DFT results

With N12, we obtain for the (101) face of tetragonal Ge4 Ni1 (P4/nbm) (5.7 Å thick) an E_vac − E_F of 4.1 eV.
Calculations on a (110) film of Ca2YZn3 (about 8 Å thick) with r2SCAN yield an E_vac − E_F of 3.3 eV.
With r2SCAN, we obtain for the (10-10) face of trigonal In2 Rh2 Sn1 (P-3m1) (3.8 Å thick) an E_vac − E_F of 4.3 eV.
With r²SCAN+SOC, we obtain for the (10-11) face of rhombohedral Cu6 Pt1 (R-3) (12.9 Å thick) an E_vac − E_F of 4.4 eV.
With r²SCAN+SOC, we obtain for the (10-10) face of hexagonal As1 Hf2 (P-62m) (6.2 Å thick) an E_vac − E_F of 3.8 eV.
Calculations on the (10-10) surface of In3Se (R-3m) (3.4 Å film) with HSE06 (remark: doubtful) yield an E_vac − E_F of 4.3 eV.
With HSE06, we obtain for a film, in (010) orientation, of Ga3 Mg2 Ni1 (~8 Å thick, indexed on the ordered crystal's axes, outermost Mg replaced by In) (remark: doubtful) an E_vac − E_F of 4.1 eV.
With rVV10, we obtain for a 2D form of trigonal Sb1 Se2 (P-3m1) (5 monolayers) an E_vac − E_F of 5.6 eV.
Calculations on the (100) surface of CrFe2Pd8 (C2/m) (13.2 Å film) with r2SCAN (remark: not the ground state) yield an E_vac − E_F of 4.4 eV.
With HISS, we obtain for the (100) face of tetragonal Mo1 N4 Ti4 (I4/m) (9.9 Å thick) an E_vac − E_F of 2.8 eV.
Calculations on the (110) face of tetragonal In8 Zn1 (I4/mmm) (14.0 Å thick) with LDA yield an E_vac − E_F of 4.2 eV.
Calculations on the (001) face of tetragonal Ru1 Ta2 (I4/mmm) (9.7 Å thick) with HISS+SOC yield an E_vac − E_F of 4.3 eV.
With HSE06, we obtain for the (101) surface of V8Au (I4/mmm) (11.6 Å film) an E_vac − E_F of 3.7 eV.
With mTASK, we obtain for the (11-20) surface of HgAsP (R3m) (20.3 Å film) (remark: doubtful: the cells may differ in a second way, such as a distortion that only some of them made, so their differences needn't come from the stated change) an E_vac − E_F of 4.8 eV.
With MS-PBEl, we obtain for a film, in (11-20) orientation, of C1 Mo1 Ti1 (film thickness ~8 Å) an E_vac − E_F of 3.2 eV.
With r2SCAN, we obtain for a film, in (110) orientation, of Fe1 Si2 (roughly 8 Å in thickness, outermost Fe sites occupied by Mn) (remark: doubtful) an E_vac − E_F of 4.3 eV.
Calculations on the (001) face of orthorhombic In2 La1 Pd1 (Cmcm) (11.2 Å thick) with r2SCAN yield an E_vac − E_F of 3.9 eV.
With HSE06, we obtain for the (110) face of cubic Al1 Co1 Rh1 Zn1 (F-43m) (10.3 Å thick) an E_vac − E_F of 4.6 eV.
With PBEsol, we obtain for the (100) face of tetragonal Ba1 Pt4 Si4 (I4/m) (12.7 Å thick) an E_vac − E_F of 4.3 eV.
With LDA, we obtain for the (010) surface of Sc6Ir5Pt (Cmmm) (13.3 Å film) an E_vac − E_F of 3.8 eV.
With BEEF-vdW, we obtain for the (10-10) face of hexagonal Mg2 Ni3 P1 (P63/mmc) (4.2 Å thick) an E_vac − E_F of 4.2 eV.
With vdW-DF3-opt1, we obtain for the (100) face of tetragonal Ca1 Ga2 Ge1 Pd1 (I4mm) (6.2 Å thick) an E_vac − E_F of 4.2 eV.
With PBEsol, we obtain for the (100) surface of ZrPd2Al5 (I4/mmm) (4.1 Å film) an E_vac − E_F of 4.4 eV.
Calculations on the (110) surface of NiB (I41/amd) (6.2 Å film) with TM yield an E_vac − E_F of 5.4 eV.